{"compound": "K at an Pd site in a-Pd80Si20", "system": "mean over sites", "method": "RPBE on r²SCAN geometries", "remark": "not checked against measurements; a learned potential made the glass; some hops differ from the host atom's; only 1 site gave a value; sites were chosen for an easy hop of the host's atom", "solute–vacancy binding energy for an adjacent Pd vacancy (positive = attraction) [eV]": 0.78}